Computed values

PBE gives monoclinic Co3Ir3MoNb (Pm) a net spin moment of 0.11 μB per atom.
PBE predicts that orthorhombic TiZr3N4 (Pmmm) ((010) biaxial strain, ε = +1.6%) has a calculated band gap of 0.00 eV.